{"compound": "reaction Ti(CH3)2Cp2(g) + NH3(g) → TiN(s) + 2 CpH(g) + CH3(g) + CH4(g)", "method": "RPBE//rev-vdW-DF2", "remark": "this method missed its lab check, putting depositions too far uphill", "electronic reaction energy [eV]": -0.19, "reaction free energy with each gas at 1 bar (200 °C) [eV]": -1.85, "reaction free energy with each gas at 1 bar (300 °C) [eV]": -2.15, "reaction free energy with each gas at 1 bar (400 °C) [eV]": -2.43}
{"compound": "AlN", "system": "aluminum–nitrogen divacancy, net spin 1 μB at charge +1 and 0 μB at charge 0, in a metastable form at charge 0", "method": "HSE06", "remark": "such energies were too low in their lab check", "vertical emission energy if radiative (electron capture at charge +1) [eV]": 3.07, "vertical photoionization energy (electron release from charge 0) [eV]": 4.56, "vertical emission energy if radiative (hole capture at charge 0) [eV]": 1.03, "vertical photoionization energy (hole release from charge +1) [eV]": 2.53}
{"compound": "Ga vacancy near the Al₂SiO₅/GaN(0001) interface", "system": "6.1 Å into the GaN from interface 1, the Ga face, (0001), of GaN against Al2SiO5, at a site bonded to 4 N", "method": "HISS", "remark": "one site in one model; the defect moves or rebonds away from this site; a broken-symmetry spin state; the same calculation in HSE06 missed its lab check", "effective correlation energy U (charge +1) [eV]": -0.16}
{"compound": "elementary step SiH₃CH₃* → SiH₂CH₃* + H* on the Si termination of tetragonal MoSi₂(112) at 6.5 nm⁻² Br precoverage", "system": "1.24 nm² cell", "method": "RPBE//rev-vdW-DF2", "remark": "the surface itself rearranges; the layer has a lower arrangement that the search missed; the layer rearranges into a higher form than its reference, and a lower one may exist; the reactant is unbound in this method, so this means little", "activation barrier from the adsorbed reactant [eV]": 1.91}
{"compound": "argutite (GeO₂)", "system": "substitutional C on the O site, charge -1, 1 unpaired electron, no free-carrier scattering, averaged over directions", "method": "HSE06 (partly with r2SCAN force constants) + T-matrix and Boltzmann transport", "remark": "the same calculation in r2SCAN missed its lab check on dopants that give free carriers; the defect's scattering is probably a little low; leaves out scattering by the defect's spin or reorientation", "lattice thermal conductivity at 300 K (1e17 defects/cm³) [W/(m K)]": 52.5, "lattice thermal conductivity at 300 K (1e18 defects/cm³) [W/(m K)]": 52.4, "lattice thermal conductivity at 300 K (1e19 defects/cm³) [W/(m K)]": 52.0, "lattice thermal conductivity at 300 K (1e20 defects/cm³) [W/(m K)]": 48.2, "lattice thermal conductivity at 300 K (1e21 defects/cm³) [W/(m K)]": 33.2}
{"compound": "aqueous conversion of [La(C4H5O6)(H2O)7]²⁺ (square antiprismatic, singlet, ligand bound by 1 carboxyl O, protonated at alcohol O ×2 and carboxyl O) to [La(C4H5O6)(H2O)5]²⁺ (square antiprismatic, singlet, ligand bound by 2 alcohol OH and 1 carboxyl O, protonated at carboxyl O and coordinated alcohol O ×2)", "system": "balanced by liquid water; ligand, in any protonation state: L-tartrate", "method": "ωB97M-V/SMD//B3LYP-D4 with no outer waters", "remark": "not checked against measurements", "standard Gibbs energy change at 25 °C [kJ/mol]": -3.5}
{"compound": "the aqueous cleavage of the Si-Si bond of Si(OH)2-Si on an edge of a ten-atom cage cut from silicon and capped with H, as on a (100) face (a cluster model of silicon) by NH2O⁻", "system": "3 further explicit waters, etchant at 1 mol/L, associative path", "method": "ωB97M-V/SMD//B3LYP-D4", "remark": "this method missed its lab check", "Gibbs energy barrier at 25 °C (largest rise from the reactants or any minimum reached first) [kJ/mol]": 43.7, "log10 of the Eyring rate per bond in s⁻¹ (25 °C, 1 mol/L of etchant)": 5.1}
{"compound": "ferroelectric o-phase (Pca21) Hf₀.₅Zr₀.₅O₂ (001) layer between two grounded Ta-terminated TaN (111) contacts", "system": "8 cation planes thick, ordered alloy, rock-salt TaN strained to fit the film, abrupt single-domain model, polarization counted from cubic fluorite, with 1/2 N added for each outermost cation at its top interface, polarized toward the top interface, at the interface that the polarization points away from", "method": "r2SCAN+rVV10", "remark": "not checked against measurements; an electrode reconstructed; the film became distorted at an interface", "areal density of contacts from the film's O to the electrode's Ta [per nm²]": 22.7, "shortest length of contacts from the film's O to the electrode's Ta [Å]": 2.11, "mean length of contacts from the film's O to the electrode's Ta [Å]": 2.19, "areal density of contacts from the film's Hf to the electrode's Ta [per nm²]": 12.6, "shortest length of contacts from the film's Hf to the electrode's Ta [Å]": 2.92, "mean length of contacts from the film's Hf to the electrode's Ta [Å]": 3.45}
{"compound": "acetic acid adsorbed on Ge(111), with one Cl on each top Ge atom", "system": "coverage 0.80 per nm², intact", "method": "r2SCAN+rVV10 in VASP", "remark": "not checked against measurements", "adsorption energy (negative if bound) [eV]": -0.25}
{"compound": "an extra Pt atom in amorphous MoN", "system": "relaxed from the largest voids, mean over sites", "method": "r2SCAN", "remark": "not checked against measurements; a learned potential made the glass; an estimate, as the glass settled further at some sites", "solution energy (against bulk Pt) [eV]": 0.70}
{"compound": "cubic BN (F-43m) with Ge on 3.12% of the N sites (2.7×10²¹ cm⁻³)", "system": "periodic array of neutral dopants, at the undoped r2SCAN lattice, site symmetry 3m, no spin-orbit coupling", "method": "LAK on r2SCAN geometries", "remark": "not checked against measurements; another form is close in energy, and other methods may prefer it; one dopant per cell can't show mixed charge states", "number of free carriers per dopant in the host's bands": 0.00}
{"compound": "AlH₃* → AlH₂* + H* on Al/Cu-terminated θ-CuAl₂(101)", "method": "RPBE//rev-vdW-DF2", "activation barrier from the adsorbed reactant [eV]": 0.23, "energy of the transition state relative to the gas-phase reactant [eV]": -0.95}